Calculated properties

monoclinic hafnia (P21/c), Ca–vacancy complex (CaHf–VO), charge -1, spin 1/2, on the O site with 3 Hf at a mean 2.08 Å, about C1 symmetry, nucleus: Hf with 6 O at 2.04 to 2.23 Å, 3.44 Å from the atom with the most spin
functional: HSE06
remark: hardly checked against measurements for such a metal; the orbital term is left out, and may be large; the isotropic part lacks core polarization
principal ¹⁷⁷Hf hyperfine value (smallest in size): 92.3 MHz
principal ¹⁷⁷Hf hyperfine value (middle in size): 96.8 MHz
principal ¹⁷⁷Hf hyperfine value (largest in size): 127 MHz

ruthenium monosilicide (RuSi) (Pm-3m), vacancy-mediated Ni diffusion, on Ru's site, paired with a vacancy of Ru
functional: RPBE on r2SCAN geometries
remark: not checked against measurements
solute-vacancy binding energy (positive if they attract): 0.24 eV

a-In–Ga–Zn–O with cation ratio In:Ga:Zn = 2:1:2, Zn atom (bonded to 4 O; 3.62 Å from the defect) at an O vacancy holding one H (charge -1; as H on metal; the missing O was bonded to 1 In, 1 Ga and 1 Zn; nearest metals Ga at 1.8 Å, Zn at 1.9 Å, Zn at 2.5 Å, In at 2.7 Å and Ga at 3.6 Å)
functional: HSE06 on r2SCAN geometries
remark: such values missed their lab check; a learned potential made the glass; it may ionize in a larger cell; metals trap two of the electrons, and in HSE06 such forms are almost never as stable as charge +1
quadrupole coupling C_Q of ⁶⁷Zn: 20.3 MHz

TiRu (Pm-3m), F bound to the Ti vacancy
functional: r2SCAN+rVV10 on rescaled r2SCAN geometries
remark: not checked against measurements
log10 of the vacancies per host atom needed to trap half of the F (100 °C): -32.9
log10 of the vacancies per host atom needed to trap half of the F (400 °C): -18.6
log10 of the vacancies per host atom needed to trap half of the F (800 °C): -12.0

gaseous RhCp(py), name: (cyclopentadienyl)(pyridine)rhodium
functional: G0W0@ωB97X-D3(BJ)//ωB97X-D3(BJ)
remark: not checked against measurements
binding energy of occupied level 1 (counted from the highest, with levels of like energy grouped): 7.3 eV
binding energy of occupied level 2 (counted from the highest, with levels of like energy grouped): 8.6 eV
binding energy of occupied level 3 (counted from the highest, with levels of like energy grouped): 8.6 eV
binding energy of occupied level 4 (counted from the highest, with levels of like energy grouped): 8.6 eV
binding energy of occupied level 5 (counted from the highest, with levels of like energy grouped): 8.9 eV
binding energy of occupied level 6 (counted from the highest, with levels of like energy grouped): 9.8 eV

reaction Ti(C6H6)2(g) + (CH3)2NNH2(g) → TiN(s) + 2 C6H6(g) + HN(CH3)2(g) + 1/2 H2(g)
functional: rev-vdW-DF2
remark: this method missed its lab check, putting depositions too far uphill
electronic reaction energy: -4.36 eV
reaction free energy with each gas at 1 bar (200 °C): -5.41 eV
reaction free energy with each gas at 1 bar (300 °C): -5.60 eV
reaction free energy with each gas at 1 bar (400 °C): -5.79 eV

adsorbate-free Co(0001), surface Co atom (bonded to 9 Co, and to C of the adsorbate; 0.1 Å above the adsorbate-free surface's top heavy atom; one of 3 alike) beside reacted AlHMe2 (split into CH3Al (on Co), H (on Co) and CH3 (on Co)), coverage 1.19 per nm²
functional: r2SCAN on r2SCAN+rVV10 geometries
remark: other products may be lower
Bader charge of Co (ground state): 0.12 e
Bader charge of Co (with the core hole, counting its charge): 0.00 e
local spin moment of Co (ground state): 1.82 μB
local spin moment of Co (with the core hole): 0.48 μB

non-crystalline In-Ga oxide of metal composition In:Ga = 2:1, O atom (of a hydroxyl; neighbours In at 2.12 Å (which has 6 O), Ga at 2.17 Å (6 O), In at 2.52 Å (4 O); H at 0.972 Å; 0.97 Å from the defect) at interstitial H (charge -1; as a hydroxyl; nearest metals In at 2.5 Å, Ga at 2.7 Å, In at 2.8 Å, In at 2.8 Å and Ga at 2.9 Å)
functional: r2SCAN
remark: such values missed their lab check; a learned potential made the glass; it may ionize in a larger cell; metals trap two of the electrons, and in HSE06 such forms are almost never as stable as charge +1; includes a lasting rearrangement of the glass
quadrupole coupling C_Q of ¹⁷O: -6.32 MHz
field-gradient asymmetry η: 0.15

Si3H8/IrSi(011) (b < a < c setting, Si-terminated) with 5.1 F/nm² preadsorbed, 1.57 nm² cell
functional: rev-vdW-DF2
remark: this method missed its lab check on clean surfaces; an adsorbed state may be short-lived; it may split as it lands
adsorption energy (negative if bound): -0.93 eV

gas-phase dissociative ionization e⁻ + NbCl4(NHtBu) → NbCl3(NHtBu)⁺ + Cl + 2 e⁻
functional: ωB97M-V//ωB97X-D3(BJ)
remark: not checked against measurements
thermochemical threshold energy at 0 K: 9.97 eV

tungsten mononitride (WN) (Pm-3m), Re atom occupying a W lattice site (ReW)
functional: RPBE on r2SCAN geometries
remark: not checked against measurements
solution energy (against bulk Re and bulk W): 0.72 eV

Zn-substituted NiAl(100) (Al-terminated, one Al → Zn, site depth 5.7 Å)
functional: rev-vdW-DF2
remark: this method missed its lab check on pure metals; the clean slab may be magnetic
substitution energy (Zn taken from solid Zn, Al returned to solid Al): 0.77 eV

aqueous-phase H3O⁺-promoted hydrolysis of the Si–O linkage in a Si(OH)3-OSi(NH2)3 cluster representing silicon oxynitride, 3 further explicit waters, etchant at 1 mol/L, associative path
functional: B3LYP-D4/C-PCM
remark: this method missed its lab check
Gibbs energy rise at 25 °C (between the two points that set ωB97M-V's barrier): 107.3 kJ/mol

bare Al(111), ordered monolayer of the amine C10H6F17N (R-NH2 → RNH2*, R = 1H,1H,2H,2H-perfluorodecyl), 3.63 molecules per nm², 1 per cell
functional: rev-vdW-DF2
remark: this kind of calculation missed its lab check; such tilts were far too large
tilt of the tails from the surface normal: 31 degrees

adsorbate-free Cu(111), C atom (bonded to 3 H and C; one of 4 alike) of intact adsorbed SiH2(NEt2)2, coverage 0.67 per nm²
functional: r2SCAN on r2SCAN+rVV10 geometries
remark: the hole is probably overscreened in this small cell; a charge-transfer final state, so the main line may lie higher
Bader charge of C (with the core hole, counting its charge): -1.08 e
adsorbate's gain of Bader electrons with the core hole (which overstates the charge transfer): 0.41

single interstitial Sn atom in a-Si2N2O, charge +2, Fermi level at mid-gap, mean over cells' lowest sites
functional: r2SCAN+rVV10 on r2SCAN geometries
remark: not checked against measurements; a learned potential made the glass; the guest binds to a flaw of the glass in some cells
solution energy (against bulk Sn): 2.64 eV
solution energy (against a free Sn atom): -0.75 eV

substitutional Mo on the Al site at the Σ5 (310)[001] symmetric tilt grain boundary in L1₂-ordered Al3Sc, one solute atom per 1.06 nm²
functional: r2SCAN
remark: not checked against measurements
Rice-Wang change in the work of separation per solute atom (negative if embrittling) (solute left where the cleavage finds it): 1.11 eV
change in the work of separation per area (solute left where the cleavage finds it): 0.17 J/m²
free-surface segregation energy from a substitutional site in bulk Al3Sc (negative if bound) (solute left where the cleavage finds it): -0.46 eV

amorphous-phase HfOF2, reaction HfI4* → Hf vacancy + HfI4(g) at a top Hf atom (originally bonded to 6 F), 1.39 nm² cell
functional: RPBE//r2SCAN+rVV10
remark: not checked against measurements; a state may be metastable; one site of one small amorphous model
desorption energy of the etch product: -0.92 eV

nickel at the coincidence interface joining the (111) face of copper to the tantalum-terminated (0001) face of trigonal Ta2N, one solute atom per 0.72 nm², matched at 13:9 surface cells, rotated by 13.9°, Ta2N strained by -1.2% and -1.2%
functional: PBEsol
remark: not checked against measurements; an idealized interface, with no sites tried inside the Ta2N
segregation energy from a substitutional site in bulk Cu (negative if bound) (most stable site): -0.22 eV

reaction SiH4* → SiH3* + H* on Ni-terminated δ-Ni2Si(100) (axes b < a < c) precovered with 5.7 CO per nm², 1.05 nm² cell
functional: RPBE//rev-vdW-DF2
remark: not checked against measurements; the layer rearranges into a higher form than its reference, and a lower one may exist; it may split as it lands
reaction energy (each species adsorbed separately): 0.12 eV

gold (Au), vacancy-mediated Nb diffusion on the Au sublattice, path: the lowest for long-range travel
functional: RPBE
migration barrier: 1.49 eV

freestanding (111)-oriented HfO2 thin film 6 cation layers thick, cut from the ferroelectric orthorhombic Pca2_1 phase, polar axis c, 1×2 cell, with 2 × (OH⁻ added on the positive face and H⁺ added on the negative face), doped with 1 Si for Hf per 90 Å² cell, dopants in the middle layers
functional: r2SCAN+rVV10
remark: not checked against measurements
mean effective coordination number of Si: 4.6
mean bond length of Si: 1.762 Å
mean Bader charge of Si: 3.18 e
mean change in the bond vectors far from the dopants: 0.02 Å

adsorbate-free Mo(110), band of the C-C stretch of CH3 bonded to C (mixed with the symmetric N-C stretch of CH bonded to two C and N; the 3rd highest in wavenumber of 3 such; one mode per cell) at the reacting site after the step SiH3(NiPr2) → SiH3* + NiPr2*, 1.1 nm² cell
functional: r2SCAN+rVV10
remark: the product may have lower forms
mean length of the stretching bonds: 1.526 Å
Cartesian force constant between the bond's two atoms (along the bond): 16.8 eV/Å²
share of the named motion in the band: 39 %

perovskite BaTiO3 with 1 La for Ba and 1 Al for Ti in 8 formula units, one quasi-random cell, stress-free
functional: r2SCAN+rVV10
remark: not checked against measurements
energy relative to 0.875 perovskite BaTiO3 + 0.125 perovskite LaAlO3: 88.1 meV per formula unit